Calculated properties

r²SCAN+rVV10 gives orthorhombic Y4C5 (100)/cubic SrHg (110) a work of separation of 1.22 J/m², a shortest distance across of 2.68 Å and a contact potential of 0.510 eV.
r²SCAN+rVV10 gives cubic SrCl2 (111)/trigonal TiS2 (0001) a work of separation of 0.203 J/m², a shortest distance across of 3.18 Å and an interface dipole of 0.131 eV.
r²SCAN+rVV10 gives R-3m PtCoO2(0001) on Fm-3m NdSb(100) a work of separation of 3.76 J/m², a shortest distance across of 2.55 Å and a contact potential of 1.32 eV.
r²SCAN+rVV10 predicts that BL CoBr2 has a work of separation of 0.214 J/m², a shear stiffness of 10.3 GPa/nm and a gap between the layers' outermost nuclei of 3.25 Å.
r²SCAN+rVV10 predicts that tetragonal MgF2 (100)/3R-CuCrO2 (1-102) has a work of separation of 0.858 J/m², a shortest distance across of 1.99 Å and an interface dipole of 0.558 eV.
r²SCAN+rVV10 predicts that cubic HfN (100)/fcc Co (110), coincidence cell 3 has a work of separation of 2.87 J/m², a shortest distance across of 2.06 Å and a contact potential of -2.42 eV.
r²SCAN+rVV10 predicts that Fm-3m Ag(111) on Fm-3m CaF2(111) (remark: this method failed a lab check: work of separation) has a work of separation of 0.413 J/m².
r²SCAN+rVV10 predicts that rhombohedral CaPtF6 (10-11)/orthorhombic GeAsSe (001) has a work of separation of 0.244 J/m², a shortest distance across of 2.89 Å and an interface dipole of 0.392 eV.
r²SCAN+rVV10 predicts that 4H-CdBr2 (0001) [4H polytype]/trigonal La2O2S (0001), coincidence cell 2 has a work of separation of 0.250 J/m², a shortest distance across of 3.13 Å and an interface dipole of 0.0160 eV.
r²SCAN+rVV10 gives rutile-type RuO2 (110)/NaCl-type InTe (100) a work of separation of 1.29 J/m², a shortest distance across of 2.07 Å and a contact potential of 1.11 eV.
r²SCAN+rVV10 gives orthorhombic CaCl2 (010)/cubic PbS (100) a work of separation of 0.348 J/m², a shortest distance across of 2.82 Å and an interface dipole of 1.60 eV.
r²SCAN+rVV10 predicts that face-centered cubic Al (111)/tetragonal Nb5Ge3 (101) has a work of separation of 3.02 J/m², a shortest distance across of 2.58 Å and a contact potential of 0.480 eV.
r²SCAN+rVV10 gives rhombohedral La4Ti3O12 (0001)/orthorhombic perovskite NdGaO3 (110) a work of separation of 1.74 J/m², a shortest distance across of 2.32 Å and an interface dipole of -1.11 eV.
r²SCAN+rVV10 predicts that Pb (111)/Ca-terminated CaSnO3 (010) (remark: this method failed a lab check: a work of adhesion's change between two substrates) has a work of separation of 0.580 J/m², a work of adhesion (at most twice the metal's surface energy) of 0.578 J/m² and a contact angle of 76.1 degrees.
r²SCAN+rVV10 gives pyrochlore Gd2Ti2O7 (110)/tetragonal CuBSe2 (110) a work of separation of 0.863 J/m², a shortest distance across of 1.35 Å and an interface dipole of -1.86 eV.
r²SCAN+rVV10 predicts that Fm-3m KF(100) on Fm-3m MnS(100) has a work of separation of 0.533 J/m², a shortest distance across of 2.20 Å and an interface dipole of -3.13 eV.
r²SCAN+rVV10 predicts that cubic LiBr (110)/tetragonal Cu2ZnGeS4 (110), coincidence cell 2 has a work of separation of 0.504 J/m², a shortest distance across of 2.39 Å and an interface dipole of -0.0679 eV.
r²SCAN+rVV10 predicts that trigonal MgI2 (0001)/trigonal Te (10-10), coincidence cell 2 has a work of separation of 0.176 J/m², a shortest distance across of 3.76 Å and an interface dipole of -0.123 eV.
r²SCAN+rVV10 gives MAX-phase Zr2InN (0001)/cubic CdF2 (111) (remark: this method failed a lab check: work of separation) a work of separation of 2.80 J/m².
r²SCAN+rVV10 gives monoclinic SrGeO3 (10-1)/cubic BeS (100) a work of separation of 1.12 J/m², a shortest distance across of 1.50 Å and an interface dipole of 0.0469 eV.
r²SCAN+rVV10 gives cubic CoSi (111)/hexagonal AlN (0001)A (remark: this method failed a lab check: work of separation) a work of separation of 4.25 J/m².
r²SCAN+rVV10 gives AgMg (110)/Ta-terminated Ta2N (10−11) a work of separation of 2.85 J/m², a work of adhesion (at most twice the metal's surface energy) of 2.18 J/m², a contact angle of 0 degrees and a spacing of 1.72 Å.
r²SCAN+rVV10 gives P63/mmc Nb4AlC3(0001) on Fm-3m MgS(100) (remark: this method failed a lab check: work of separation) a work of separation of 1.63 J/m².
r²SCAN+rVV10 predicts that cubic LiBr (110)/tetragonal ZnSiAs2 (110), coincidence cell 2 has a work of separation of 0.612 J/m², a shortest distance across of 2.49 Å and an interface dipole of -1.06 eV.
r²SCAN+rVV10 predicts that cubic Ir (100)/face-centered cubic Pd (100), coincidence cell 3 has a work of separation of 5.50 J/m², a shortest distance across of 2.73 Å and a contact potential of 0.539 eV.
r²SCAN+rVV10 gives cubic Si (111)/cubic OsSi (100), coincidence cell 2 a work of separation of 3.33 J/m², a shortest distance across of 2.35 Å and an interface dipole of -0.117 eV.
r²SCAN+rVV10 gives Im-3m Cr(100) on Fm-3m CaS(100) (remark: this method failed a lab check: work of separation) a work of separation of 0.725 J/m².
r²SCAN+rVV10 gives cubic CaO (100)/triclinic HfZrO4 (110) [baddeleyite (110)], coincidence cell 4 a work of separation of 1.21 J/m², a shortest distance across of 2.09 Å and an interface dipole of -1.50 eV.
r²SCAN+rVV10 predicts that cubic SrTiO3 (110)/monoclinic Ba2TiO4 (10-1) has a work of separation of 1.53 J/m², a shortest distance across of 1.82 Å and an interface dipole of 1.73 eV.
r²SCAN+rVV10 gives fcc Cu (100)/cubic SrO (100) (remark: this method failed a lab check: work of separation) a work of separation of 0.921 J/m².
r²SCAN+rVV10 gives Pm-3m KMgF3(100) on F-43m ZnSe(100) a work of separation of 0.645 J/m², a shortest distance across of 2.06 Å and an interface dipole of -0.409 eV.
r²SCAN+rVV10 predicts that C2/c LiTa3O8(110) on F-43m CdS(110) has a work of separation of 0.469 J/m², a shortest distance across of 2.29 Å and an interface dipole of -1.28 eV.